## AuTe₂I (Pmma)
WC results
formation energy: -0.13 eV/atom

## Sn6SbAs3 (R-3m)
PET-OMat-S (machine-learned potential) results
elastic constant C44: 5.89 GPa

## LaScO3 (P3m1)
DFT (r2SCAN) results
hole mass (harmonic mean over directions): 2.019 m_e

## Na₄AgCl₅ (Immm)
PET-OMat-S (machine-learned potential) results
volume: 22.9 Å³/atom